Calculated properties

* K6Si2O7 (P2_1/c, No. 14): r2SCAN vibrational free energy at 50 K 61 meV per atom, vibrational free energy at 100 K 58 meV per atom, vibrational free energy at 200 K 44 meV per atom, vibrational free energy at 298 K 22 meV per atom, vibrational free energy at 600 K -84 meV per atom, vibrational free energy at 1000 K -279 meV per atom
* Ba2Sc2(B2O5)(BO3)2 (C2/c, No. 15): r2SCAN vibrational free energy at 50 K 94 meV per atom, vibrational free energy at 100 K 92 meV per atom, vibrational free energy at 200 K 83 meV per atom, vibrational free energy at 298 K 68 meV per atom, vibrational free energy at 600 K -10 meV per atom, vibrational free energy at 1000 K -164 meV per atom